B3LYP-D4/C-PCM run on third transition state in the aqueous oxidation of the Si-Si bond of SiF3-SiF3 (a cluster model of silicon) by H2O2, 3 further explicit waters, etchant at 1 mol/L, multistep oxidation; at this point: H transfer finished: internuclear distance of the scissile Si–Si bond to the leaving group = 2.338 Å, unsigned wavenumber of the imaginary mode = 402 cm^-1
optB88-vdW on rev-vdW-DF2 geometries run on bare tetragonal SrTiO3(001), SrO-ended, ordered monolayer of the carboxylic acid C11H5F17O2 (R-COOH → RCOO* + H*, R = 1H,1H,2H,2H-perfluorodecyl, H* on a surface anion) (remark: this kind of calculation missed its lab check) finished: surface density that minimises the energy per adsorbed molecule (1.65, 2.2 and 3.3 compared) = 1.65 molecules/nm²
r2SCAN run on one N atom replacing one O atom in amorphous In-Zn oxide (In:Zn atomic ratio 1:2) (remark: a learned potential made the glass; not checked against measurements, and a related check on crystals missed; a single hole may be bound too weakly) finished: σ of ε(+1/0) over sites = 0.34 eV, site-to-site standard deviation of the charge transition level ε(+1/0) relative to the VBM = 0.36 eV
DLPNO-CCSD(T)/CBS//B3LYP-D4 plus ωB97M-V/SMD solvation run on aqueous cleavage of the B-O bond of [B(OH)F2-OSiH3]⁻ (a cluster model of borosilicate glass) by HF with H3O⁺, dissociative pathway, +3 explicit H2O, 1 M etchant preassociated (remark: this method missed its lab check) finished: Gibbs energy of activation at 25 °C taken as the largest increase from the reactants or any preceding minimum = 50.9 kJ mol⁻¹, common logarithm of the transition-state theory (TST) rate per bond per second with 1 molar pre-associated etchant at 25 °C = 3.9
rev-vdW-DF2 run on SiH3SiH2SiH2 adsorbed on Si-terminated CoSi2(111) precovered with 5.4 Co per nm², 1.12 nm² cell (remark: an adsorbate has partly split) finished: d(Si_ads–Co_surf), shortest = 2.21 Å, shortest silicon-silicon bond from adsorbate to surface = 2.73 Å, d(H_ads–Co_surf), shortest = 1.52 Å, longest Si-H bond length in the adsorbate = 1.83 Å, largest Si-Si bond length inside the adsorbate = 2.86 Å
r2SCAN+rVV10 run on NaCl-type AlN with 16.7% In and 16.7% Y substitution on the cation sublattice, σ = 0, single SQS configuration, Al₃₂In₈Y₈N₄₈ finished: effective number of nearest neighbors of N = 5.0, average bond length of N = 2.098 Å
r2SCAN molecular dynamics run on H/Mo(110) at a coverage of 14.3 atoms/nm², recoil ejection of H from the surface, 3.303 eV H recoil perpendicular to and away from the surface, outermost site, 3 H–Mo surface bonds, cell area 0.84 nm², 0 K, one run finished: instantaneous E_k of H in the surface-normal direction at 2.2 fs = 2.76 eV, instantaneous E_k of H in the surface-normal direction at 4.77 fs = 1.69 eV, instantaneous E_k of H in the surface-normal direction at 8.28 fs = 0.71 eV, instantaneous E_k of H in the surface-normal direction at 12.55 fs = 0.36 eV, instantaneous E_k of H in the surface-normal direction at 21.03 fs = 0.17 eV
LDA run on Hf₀.₅Zr₀.₅O₂ + 6.25 at.% La + 6.25 at.% Ta (cation basis), orthorhombic Pbca, antipolar, in-plane cell vectors of the polar phase's (001) plane scaled by 0% biaxial strain, own orientation of lowest energy, one special quasi-random Hf₁₄Zr₁₄La₂Ta₂O₆₄ cell (remark: not checked against measurements) finished: minimum pseudocubic lattice parameter = 5.007 Å, intermediate pseudo-cubic cell parameter = 5.035 Å, longest edge of the pseudocubic cell = 5.216 Å
r2SCAN run on ordered Hf₀.₅Zr₀.₅O₂ in No. 2, Al in an interstitial position, ordered alloy finished: Q_Bader(Al), q = 0 = 2.11 e, Q_Bader(Al), q = -1 = 2.06 e
DD-PBE0 on HSE06 geometries run on α-aluminum(III) oxide, complex of a missing Al atom and a Hf atom occupying an Al lattice site, charge +1, spin 3/2, about C1 symmetry, nucleus: O with 4 Al at 1.88 to 2.05 Å, 5.12 Å from the atom with the most spin (remark: the ground state is unsure) finished: ¹⁷O A_iso = -11.3 MHz, electron–nuclear dipolar coupling constant T for ¹⁷O (A∥ = A_iso + 2T) = -10.2 MHz, ¹⁷O C_Q = -1.27 MHz, net spin within the atom's Voronoi cell = 0.173 electrons
DD-PBE0 on HSE06 geometries run on aluminium nitride (AlN), complex of a missing N atom and a Zn atom occupying an Al lattice site, charge +1, spin 1/2, about Cs symmetry, nucleus: Al with 3 N at 1.82 to 1.83 Å, 3.53 Å from the atom with the most spin finished: ²⁷Al nuclear quadrupole coupling constant (NQCC) = 28.3 MHz, net spin within the atom's Voronoi cell = 0.113 electrons
detailed balance with unit sticking on RPBE//rev-vdW-DF2 run on AlCp adsorbed on Al/Ru-terminated RuAl(110) (remark: the same calculation in rev-vdW-DF2 missed its lab check on binding energies; an adsorbate's ring lies on the surface, and has nearly left its metal) finished: log10(k_des/s⁻¹) at 200 °C = 1.8, log10(k_des/s⁻¹) at 300 °C = 4.6, log10(k_des/s⁻¹) at 400 °C = 6.5